{"compound": "InSn₅Se₆", "space_group": "No. 12", "method": "r2SCAN+rVV10", "Im ε_inter at ħω = 3 eV": 18, "Im ε_inter at ħω = 5 eV": 4.7}
{"compound": "Ni₃Al₂", "space_group": "No. 123", "method": "r2SCAN meta-GGA", "Im ε_inter at ħω = 0.5 eV": 89, "Im ε_inter at ħω = 0.75 eV": 41, "Im ε_inter at ħω = 1 eV": 23, "Im ε_inter at ħω = 1.25 eV": 18, "Im ε_inter at ħω = 1.5 eV": 15, "Im ε_inter at ħω = 2 eV": 11}
{"compound": "MgNiRhSb", "space_group": "No. 216", "method": "r2SCAN meta-GGA", "Im ε_inter at ħω = 0.5 eV": 16, "Im ε_inter at ħω = 0.75 eV": 6.5, "Im ε_inter at ħω = 1 eV": 7.4, "Im ε_inter at ħω = 1.25 eV": 6.6, "Im ε_inter at ħω = 1.5 eV": 7.2, "Im ε_inter at ħω = 2 eV": 11}
{"compound": "Ba₂CaLa", "space_group": "No. 99", "method": "r2SCAN meta-GGA", "Im ε_inter at ħω = 0.5 eV": 70, "Im ε_inter at ħω = 0.75 eV": 43, "Im ε_inter at ħω = 1 eV": 31, "Im ε_inter at ħω = 1.25 eV": 22, "Im ε_inter at ħω = 1.5 eV": 17, "Im ε_inter at ħω = 2 eV": 11}
{"compound": "Nb₃Ir₂Pt", "space_group": "No. 123", "method": "r2SCAN meta-GGA", "Im ε_inter at ħω = 3 eV": 22, "Im ε_inter at ħω = 5 eV": 15}
{"compound": "LaYPtCu", "space_group": "No. 38", "method": "r2SCAN meta-GGA", "Im ε_inter at ħω = 0.5 eV": 74, "Im ε_inter at ħω = 0.75 eV": 46, "Im ε_inter at ħω = 1 eV": 31, "Im ε_inter at ħω = 1.25 eV": 24, "Im ε_inter at ħω = 1.5 eV": 15, "Im ε_inter at ħω = 2 eV": 10}
{"compound": "LaPtAuAl₅", "space_group": "No. 44", "method": "r2SCAN meta-GGA", "Im ε_inter at ħω = 3 eV": 16, "Im ε_inter at ħω = 5 eV": 7.3}
{"compound": "CaAgIn", "space_group": "Pnma", "method": "r2SCAN meta-GGA", "Im ε_inter at ħω = 0.5 eV": 46, "Im ε_inter at ħω = 0.75 eV": 41, "Im ε_inter at ħω = 1 eV": 37, "Im ε_inter at ħω = 1.25 eV": 33, "Im ε_inter at ħω = 1.5 eV": 27, "Im ε_inter at ħω = 2 eV": 22}
{"compound": "MgAg₂Al", "space_group": "No. 123", "method": "r2SCAN meta-GGA", "Im ε_inter at ħω = 3 eV": 9.3, "Im ε_inter at ħω = 5 eV": 1.9}
{"compound": "Hf₃Pd", "space_group": "No. 123", "method": "r2SCAN meta-GGA", "Im ε_inter at ħω = 3 eV": 11, "Im ε_inter at ħω = 5 eV": 11}
{"compound": "Sc3Au2Zn4", "space_group": "C2/m", "method": "r2SCAN meta-GGA", "Im ε_inter at ħω = 3 eV": 8.6, "Im ε_inter at ħω = 5 eV": 9.8}
{"compound": "Sr₃Ga₂Si₂", "space_group": "No. 71", "method": "r2SCAN meta-GGA", "Im ε_inter at ħω = 0.5 eV": 3.5, "Im ε_inter at ħω = 0.75 eV": 4.6, "Im ε_inter at ħω = 1 eV": 10, "Im ε_inter at ħω = 1.25 eV": 10, "Im ε_inter at ħω = 1.5 eV": 8.6, "Im ε_inter at ħω = 2 eV": 13}
{"compound": "PdCuAu", "space_group": "No. 63", "method": "r2SCAN meta-GGA", "Im ε_inter at ħω = 0.5 eV": 28, "Im ε_inter at ħω = 0.75 eV": 18, "Im ε_inter at ħω = 1 eV": 21, "Im ε_inter at ħω = 1.25 eV": 23, "Im ε_inter at ħω = 1.5 eV": 21, "Im ε_inter at ħω = 2 eV": 16}
{"compound": "SrIrZn₃", "space_group": "No. 12", "method": "r2SCAN meta-GGA", "Im ε_inter at ħω = 3 eV": 8.6, "Im ε_inter at ħω = 5 eV": 5.1}
{"compound": "V3Cr3B4", "space_group": "Amm2", "method": "r2SCAN meta-GGA", "Im ε_inter at ħω = 0.5 eV": 71, "Im ε_inter at ħω = 0.75 eV": 49, "Im ε_inter at ħω = 1 eV": 40, "Im ε_inter at ħω = 1.25 eV": 35, "Im ε_inter at ħω = 1.5 eV": 32, "Im ε_inter at ħω = 2 eV": 26}
{"compound": "Sr₂AuGa", "space_group": "No. 11", "method": "r2SCAN meta-GGA", "Im ε_inter at ħω = 3 eV": 5.6, "Im ε_inter at ħω = 5 eV": 5.0}